DFT results

At the r2SCAN level, the BaNaPoBr (112) surface in P4/nmm shows a surface energy of 0.3 J/m².
At the r2SCAN level, the (10-11) surface of W4Tc in R-3m shows a surface energy of 3.6 J/m².
According to r2SCAN, the (100) surface of MnFeCo2 in Fm-3m has a surface energy of 2.6 J/m².
According to r2SCAN, the Fe2AgLaO6 (11-20) surface in R32 has a surface energy of 0.9 J/m².
According to r²SCAN+rVV10, the NiK2As2 (100) surface in Cmcm (nonmagnetic calculation) has a surface energy of 0.5 J/m².
At the r2SCAN level, the (001) surface of Li2Be4SiP2 in I4/mmm shows a surface energy of 0.4 J/m².
According to r2SCAN, the GeWO4 (010) surface in Pnna has a surface energy of 0.2 J/m².
At the r2SCAN level, the LaBa2F7 (112) surface in Immm shows a surface energy of 0.5 J/m².